Calculated properties

1. TiNi2Si6 in Immm, -2% biaxial strain in the (010) plane: MACE-MPA-0 (machine-learned potential) average volume per atom 13.9 A^3/atom
2. Pt2PbGa2 in P63/mmc: PET-MAD-S 1.6 (machine-learned potential) average volume per atom 19.5 A^3/atom
3. Hf2Ir2Co2InAl in P-4m2: PET-OMat-S (machine-learned potential) average volume per atom 15.7 A^3/atom
4. MgHfPd2 in Fm-3m: DFT-PBEsol average volume per atom 16.6 A^3/atom